DFT results

| compound | symmetry | theory | remark | result |
|---|---|---|---|---|
| R-3 NaBiO3(0001) on Fd-3m Ge(100) | - | r2SCAN+rVV10 | - | ideal work of separation 2.63 J/m²; shortest interatomic distance across the interface 1.76 Å; dipole potential step across the interface -0.994 eV |
| film of Al (100) [Fm-3m] on BaZnF4 (010) [Cmc21] | - | r2SCAN+rVV10 | this method failed a lab check: work of separation | ideal work of separation 0.351 J/m² |
| orthorhombic zinc germanium nitride | - | r2SCAN+rVV10 | - | magnetization M 0.0 μ_B/atom |
| orthorhombic HfZr | Pmma | r2SCAN meta-GGA | - | E_form 0.0 eV per atom |
| film of Ti5Si3 (0001) [P63/mcm] on MgGeO3 (11-1) [C2/c] | - | r2SCAN+rVV10 | - | shortest interatomic distance across the interface 1.81 Å; dipole potential step across the interface -1.52 eV |
| ML PtSe2/Sb (0001) interface | - | r2SCAN+rVV10 | - | unrelaxed separation energy per unit area 0.282 J/m²; interface distance d 3.23 Å; contact work function 4.15 eV; change in vacuum level upon adsorption of the 2D material 0.385 eV |
| film of ZrNi3 (0001) [P63/mmc] on YSb (100) [Fm-3m] | - | r2SCAN+rVV10 | - | ideal work of separation 2.25 J/m²; shortest interatomic distance across the interface 2.52 Å; Φ(ZrNi3) − Φ(YSb) 0.612 eV |
| PbSe (111) [Fm-3m]/Sb2Te3 (0001) [R-3m] | - | r2SCAN+rVV10 with HSE06 band edges | - | VBM of PbSe relative to Sb2Te3 0.571 eV; CBM of PbSe relative to Sb2Te3 0.670 eV |